Computed values

With r2SCAN meta-GGA, we obtain for YAlCO in P63mc a lightest principal electron mass of 0.38 m_0, a heaviest principal electron mass of 1.57 m_0, a splitting between the lowest and next conduction bands at the conduction band minimum of 0.36 eV, a minimum CB to CB+1 separation ΔE_min around the CBM of 0.17 eV, a splitting between the spin-up and spin-down conduction band minima of 0.00 eV and a mh* along the lightest direction of 0.71 m_0.